Simulation summary

compound, system, functional, remark, result
amorphous Ga-Zn oxide (Ga:Zn = 1:1), "Zn atom (bonded to 3 O at 1.86 to 1.99 Å), defect-free, quenched sample 5", r2SCAN with semicore states, such values missed their lab check; a learned potential made the glass, C_Q(⁶⁷Zn) 42.8 MHz
a-In-Zn-O (cation ratio In:Zn = 1:3), "Zn atom (bonded to 4 O; 3.89 Å from the defect) at an O vacancy (charge 0; the missing O was bonded to 3 In and 1 Zn; nearest metals In at 1.8 Å, In at 2.0 Å, Zn at 2.5 Å, In at 2.7 Å and In at 3.5 Å)", r²SCAN, such values missed their lab check; a learned potential made the glass; it may ionize in a larger cell, C_Q(⁶⁷Zn) 26.8 MHz; asymmetry parameter of the nuclear quadrupole interaction 0.37
amorphous In-Zn oxide (In:Zn = 1:5), "Zn atom (bonded to 4 O at 1.91 to 2.08 Å), defect-free, quenched sample 3", LAK on r2SCAN geometries, "such values missed their lab check; a learned potential made the glass; the sign means little, as η is near 1", C_Q(⁶⁷Zn) 15.0 MHz
amorphous In-Zn oxide (In:Zn = 1:2), "Zn atom (bonded to 4 O; 3.22 Å from the defect) at an O vacancy (charge +2; the missing O was bonded to 3 In and 1 Zn; nearest metals In at 2.2 Å, Zn at 2.2 Å, In at 2.5 Å, In at 2.5 Å and Zn at 3.2 Å)", HSE06 on r2SCAN geometries, such values missed their lab check; a learned potential made the glass; includes a lasting rearrangement of the glass, C_Q(⁶⁷Zn) 25.1 MHz